Calculated properties

Crystal	Symmetry	System	Theory	Remark	Result
α-cristobalite SiO2(101) with single silanols (one OH per surface Si) at 4.9 per nm²	-	reaction O-Co(C5H5)* + HCOOH → O-Co(O2CH)* + CpH (co-reactant's ligand exchange; following O-H* + CoCp2 → O-Co(C5H5)* + CpH; the grafted Co is bonded to one O and one OH of the surface), A = 1.63 nm² per surface cell	r2SCAN+rVV10	this method missed its lab check on barriers; a lower path may exist; a spin crossing wasn't calculated; the reference surface isn't in its lowest form	reverse activation barrier measured from the adsorbed final state 0.17 eV
amorphous phase of In-Ga-Zn-O with 4:1:1 cation stoichiometry	-	Zn atom (bonded to 4 O at 1.89 to 2.06 Å), melt-quench model no. 7, without defects	LAK on r2SCAN geometries	such values missed their lab check; a learned potential made the glass	⁶⁷Zn quadrupole coupling constant (C_Q) 24.1 MHz
lone Al adatom on an octahedrally coordinated (1T) ZrS2 monolayer	-	-	HSE06+D3(BJ)//r2SCAN+rVV10	the same calculation in r2SCAN+rVV10 missed its lab check on metal adatoms; the program warned about an electronic state; may depend on the cell and k-mesh	energy of adsorption from the free atom (negative for stable adsorption) -2.653 eV
amorphous carbon hydrogenated to 36 at.% H (model composition C96H54)	-	reaction C-C + HBr → C-Br + H-C of one molecule with one C-C bond, mean value for 2 representative bonds	rev-vdW-DF2 on r2SCAN+rVV10 geometries	the same calculation in r2SCAN+rVV10 missed its lab check on reaction energies; the glass is a bond-switching model; many such bonds gave no path; at some sites the product is barely a minimum	energy change on reaction, starting from the free gas and the gas-free glass (negative when favoured) 2.00 eV
Ge(001)-(2×1) with all other surface sites capped by H	-	reaction C2H5* → H* + C2H4(g) (β-hydride elimination; the group's β H atom goes to the Ge atom that bore the alkyl) at the two atoms of one dimer (Ge-C2H5 and Ge-H), A = 2.56 nm² per surface cell	HSE06-D3(BJ)//r2SCAN+rVV10	not checked against measurements; other bonds change too	energy of reaction to the separated products 2.86 eV; reaction energy, final state = products on the surface before desorption 2.63 eV; desorption energy of the volatile product 0.23 eV
amorphous phase of In-Ga-Zn-O with 1:3:6 cation stoichiometry	-	In atom (bonded to 6 O; 3.09 Å from the defect) at an O vacancy (charge +2; the missing O was bonded to 2 Ga and 1 Zn; nearest metals Ga at 1.8 Å, Zn at 1.9 Å, Ga at 2.7 Å, In at 3.1 Å and Zn at 3.1 Å)	HSE06 on r2SCAN geometries	such values missed their lab check, which had only other elements; a learned potential made the glass	¹¹⁵In C_Q 357 MHz
amorphous phase of In-Ga-Zn-O with 1:1:4 cation stoichiometry	-	Zn atom (bonded to 4 O at 1.92 to 2.08 Å), melt-quench model no. 6, without defects	LAK on r2SCAN geometries	such values missed their lab check; a learned potential made the glass	⁶⁷Zn quadrupole coupling constant (C_Q) 21.1 MHz
gas-phase ligand exchange PtH2(CH3)Cp + AlH3 → PtH3Cp + AlH2(CH3)	-	-	ωB97M-V on a saddle from the learned potential OrbMol-v2	not checked against measurements; DFT didn't confirm this saddle	relative electronic energy of the singlet TS for step 2 of 2 (separated reactants taken as zero) -14.8 kJ/mol
amorphous In-Ga-O with In:Ga = 1:5	-	Ga atom (bonded to 4 O; 3.83 Å from the defect) at an O vacancy holding two H (charge +2; as one H on metal and a hydroxyl; the missing O was bonded to 3 Ga; nearest metals Ga at 1.8 Å, Ga at 2.1 Å, Ga at 2.1 Å, Ga at 3.1 Å and Ga at 3.6 Å)	r²SCAN	not checked against measurements; a learned potential made the glass; without the cell's charged background, about 0.2 eV higher per unit of positive charge; with the core hole its sign may differ	Ga 1s binding energy shift without final-state effects, relative to the Ga average in the defect-free film -0.10 eV; Ga 1s BE shift (initial state only, same atom, defective minus pristine) 0.15 eV
cubic Y2O3	Ia-3	Al on Y's site next to Hf on Y's site, charge 0, C1 symmetry	PBEsol at r2SCAN's lattice	-	average distance between the defect Al atom and 3 neighboring O atoms 1.842 Å
amorphous In-Zn-O with In:Zn = 2:1	-	O atom (bonded to 3 In and 1 Zn at 2.09 to 2.24 Å), melt-quench model no. 7, without defects	r2SCAN with semicore states	such values missed their lab check; a learned potential made the glass	C_Q(¹⁷O) 3.80 MHz
amorphous HfO2 with a surface OH density of 6.7 nm⁻²	-	Si atom (in a molecule with no bond to the surface; bonded to N and 3 C; one of 2 alike) of intact adsorbed SiMe3(NHSiMe3), adsorbate coverage of 0.84 per nm²	r2SCAN on r2SCAN+rVV10 geometries	one small patch, and a learned potential made the glass	net Bader charge of the silicon atom in the ground state 2.86 e; Bader charge on Si in the core-hole state, including the charge of the hole 2.18 e; adsorbate Bader electron gain in the core-hole state (overstates charge transfer) 0.07